Calculated properties

Calculations on SrZr0.75Hf0.25O3/KTaO3 on SrZr0.75Hf0.25O3(001) with a dielectric-dependent hybrid + spin-orbit coupling yield a band offset VBM(SrZr0.75Hf0.25O3) − VBM(KTaO3) of -0.563 eV, a calculated band gap E_g of SrZr0.75Hf0.25O3 of 6.032 eV and a calculated band gap E_g of KTaO3 of 3.536 eV.

Calculations on Ba0.5Ca0.5ZrO3/SrZr0.75Hf0.25O3 on PrScO3(001) with a dielectric-dependent hybrid + spin-orbit coupling yield a band offset VBM(Ba0.5Ca0.5ZrO3) − VBM(SrZr0.75Hf0.25O3) of -0.004 eV, a calculated band gap E_g of Ba0.5Ca0.5ZrO3 of 5.530 eV and a calculated band gap E_g of SrZr0.75Hf0.25O3 of 6.002 eV.

With a dielectric-dependent hybrid + spin-orbit coupling, we obtain for SrZr0.75Ti0.25O3/Ba0.5Pb0.5Zr0.5Ti0.5O3 on SrZr0.75Ti0.25O3(001) a band offset VBM(SrZr0.75Ti0.25O3) − VBM(Ba0.5Pb0.5Zr0.5Ti0.5O3) of -0.799 eV, a calculated band gap E_g of SrZr0.75Ti0.25O3 of 4.709 eV and a calculated band gap E_g of Ba0.5Pb0.5Zr0.5Ti0.5O3 of 3.462 eV.

With HSE06 + spin-orbit coupling, we obtain for Ge/MgS0.875Se0.125 on Ge(110) a band offset VBM(Ge) − VBM(MgS0.875Se0.125) of 3.046 eV, a calculated band gap E_g of Ge of 0.716 eV and a calculated band gap E_g of MgS0.875Se0.125 of 4.235 eV.

Calculations on the interface of β-Al0.25In0.5Ga1.25O3 with β-Ga2O3, (010) orientation, at the in-plane lattice constant of β-Ga2O3 with a dielectric-dependent hybrid + spin-orbit coupling (remark: this method failed a lab check: barrier for holes) yield a band offset VBM(β-Al0.25In0.5Ga1.25O3) − VBM(β-Ga2O3) of 0.153 eV.

With a dielectric-dependent hybrid + spin-orbit coupling, we obtain for Ba0.5Sr0.5Zr0.25Hf0.75O3/Ca0.5Pb0.5ZrO3 on Ba0.5Sr0.5Zr0.25Hf0.75O3(001) a band offset VBM(Ba0.5Sr0.5Zr0.25Hf0.75O3) − VBM(Ca0.5Pb0.5ZrO3) of -1.287 eV, a calculated band gap E_g of Ba0.5Sr0.5Zr0.25Hf0.75O3 of 5.857 eV and a calculated band gap E_g of Ca0.5Pb0.5ZrO3 of 4.360 eV.

With HSE06 + spin-orbit coupling, we obtain for the interface of Al0.125Ga0.875N with Al0.375Ga0.625N, (0001) orientation, at the in-plane lattice constant of AlN (remark: this method failed a lab check: barrier for holes) a band offset VBM(Al0.125Ga0.875N) − VBM(Al0.375Ga0.625N) of 0.237 eV.

With HSE06 + spin-orbit coupling, we obtain for the interface of Al0.8125Ga0.1875N with In0.0625Al0.0625Ga0.875N, (0001) orientation, at the in-plane lattice constant of GaN (remark: this method failed a lab check: barrier for holes) a band offset VBM(Al0.8125Ga0.1875N) − VBM(In0.0625Al0.0625Ga0.875N) of -0.473 eV.

Calculations on SrHf0.75Ti0.25O3/KTaO3 on SrZrO3(001) with a dielectric-dependent hybrid + spin-orbit coupling yield a band offset VBM(SrHf0.75Ti0.25O3) − VBM(KTaO3) of -0.264 eV, a calculated band gap E_g of SrHf0.75Ti0.25O3 of 4.769 eV and a calculated band gap E_g of KTaO3 of 3.526 eV.

With HSE06 + spin-orbit coupling, we obtain for the interface of InAs with Zn0.625Mg0.375Se0.5625Te0.4375, (110) orientation, at the in-plane lattice constant of InAs a band offset VBM(InAs) − VBM(Zn0.625Mg0.375Se0.5625Te0.4375) of 0.701 eV, a calculated band gap E_g of InAs of 0.300 eV and a calculated band gap E_g of Zn0.625Mg0.375Se0.5625Te0.4375 of 1.995 eV.

Calculations on LaGa0.5In0.5O3/LaGaO3 on SrTiO3(001) with a dielectric-dependent hybrid + spin-orbit coupling yield a band offset VBM(LaGa0.5In0.5O3) − VBM(LaGaO3) of 0.077 eV, a calculated band gap E_g of LaGa0.5In0.5O3 of 5.512 eV and a calculated band gap E_g of LaGaO3 of 5.777 eV.

Calculations on Hg0.5Zn0.5Te/InSb on MgTe(110) with HSE06 + spin-orbit coupling yield a band offset VBM(Hg0.5Zn0.5Te) − VBM(InSb) of -0.459 eV, a calculated band gap E_g of Hg0.5Zn0.5Te of 0.523 eV and a calculated band gap E_g of InSb of 0.115 eV.